Computed values

(010)-oriented intermetallic VW surface in Cmmm, slab thickness = 8.8 Å by DFT-LDA → WF 5.0 eV